Calculations on the (0001) surface of HfZr3 (P63/mmc) (5.1 Å film) with PBE yield an E_surf of 1.68 J m-2. Calculations on the AlWMo(100) surface (I4mm) (6.5-Å-thick slab) with r²SCAN yield a D(E) averaged from about 0.2 eV below to about 0.2 eV above EF of 0.625 states/eV per atom. Calculations on S substituting for N in GaAl3N4 (P-43m) (1 in 16) with PBEsol yield a cell parameter a of 4.465 Å, a ⟨dNN⟩ (dopant site, 4-fold coordination) of 2.253 Å and a ΔV_atom/V_atom of 3.875 %. Calculations on Rb4WSeO6 (P3) with LDA yield a formation energy from the elements of -1.85 eV per atom. With r²SCAN, we obtain for MgHfRe2Fe2 (Pm) a magnetic moment per atom of 0.58 μB per atom. With MACE-MPA-0 (machine-learned potential), we obtain for Pb2HfTiO6 (R3m) a volume of 13.7 Å^3/atom. With PBEsol, we obtain for the alpha-magnesium hydride(001) surface (9.0-Å-thick slab) a computed lowest direct bandgap of 3.966 eV. With PBE+D3(BJ), we obtain for the LaAgO2(11-20) surface (R-3m) (5.7-Å-thick slab) an E_vac − E_VBM of 3.81 eV. With r²SCAN, we obtain for SnSiO4 (P2) (remark: doubtful: it relaxed to a cell whose proportions differ from the given one's by over 8%) a computed Eg of 2.90 eV. With PW91, we obtain for a 2D sheet of Pb2Sn2Se3S (remark: doubtful) an electron affinity χ of 2.93 eV. Calculations on Al3Ga3As2Sb4 (C222) with PET-OMat-S (machine-learned potential) yield a volume of 27.9 Å^3/atom. With PBE, we obtain for Sr4MoWCr2O12 (I4/mmm) (remark: not the ground state; doubtful: it includes the strain energy of another functional's geometry) a formation energy from the elements of -2.65 eV per atom. Calculations on neutral V(Li) (site 1 of 2) in Li2TaSbO6 (R3) (40-atom supercell, elemental reference states) with SevenNet-0+D3(BJ) (machine-learned potential) yield a defect formation energy of 4.28 eV. With LDA, we obtain for SiGe5C2 (P-42m) (remark: doubtful) a D(E) averaged from about 0.4 eV below to about 0.4 eV above EF of 0.089 states/eV per atom. With PBE, we obtain for TaNbO5 (Cm) (remark: doubtful) a cell parameter a of 8.601 Å and a c lattice constant of 5.849 Å. With WC, we obtain for neutral Li(i) in SnSiGe2 (Pm) (24-atom simulation cell) a computed energy separation between the highest filled and lowest empty states of 0.000 eV. With PBEsol, we obtain for neutral P(i) in Ga10AlInP10As2 (P1) (24-atom simulation cell) a maximum host-atom displacement of 0.744 Å. Calculations on a 2D sheet of Mo4ReS10 (Cm) (1-layer-thick film) with vdW-DF-cx yield a D(E) averaged from about 0.2 eV below to about 0.2 eV above EF of 0.347 states/eV per atom. Calculations on Al(Si) in triiron silicide (Fm-3m) (substitution level 1/8) with PBEsol yield a D(E) averaged from about 0.4 eV below to about 0.4 eV above EF of 0.859 states/eV per atom, a near-EF spin polarization of 8.87 %, a total spin magnetic moment of the cell of 39.41 μ_B and a maximum atom-resolved spin moment of 2.451 μ_B. Calculations on neutral V(Ge) (site 2 of 3) in Sn2Ge3Si7 (P3m1) (36-atom supercell, elemental reference states) with r²SCAN yield a defect formation energy of 3.74 eV. With HSE06, we obtain for neutral V(In) in Cu2InGaO4 (P-3m1) (32-atom simulation cell) (remark: doubtful) a computed largest gap near EF of 0.562 eV. Calculations on the (010) surface of Fe3CoPdNi (Amm2) (3.6 Å film) with r²SCAN+rVV10 (remark: doubtful: it includes the strain energy of another functional's geometry) yield an E_surf of 2.37 J m-2. Calculations on GeSiO4 (P2/c) with PBEsol+D3 yield a computed largest gap near EF of 2.855 eV and a computed energy separation between the highest filled and lowest empty states of 2.855 eV. With LDA, we obtain for a 2D sheet of In3GaS4 (remark: doubtful) an E_vac − E_VBM of 6.60 eV.